Computed values

crystal  system  method  remark  infrared intensity per cell for polarization perpendicular to the surface [km/mol]
SiO2(101) (α-cristobalite, 4.9 single silanols/nm²)  band of the O-H stretch of OH bonded to Si (one mode per cell) at the reacting site after the step O-HfCl3* + MeNH2 → O-HfCl2(NHMe)* + HCl (earlier: HfCl4 binds at O-H and loses Cl as HCl), 1.6 nm² cell  r2SCAN+rVV10  not checked against measurements; the product may have lower forms  6.4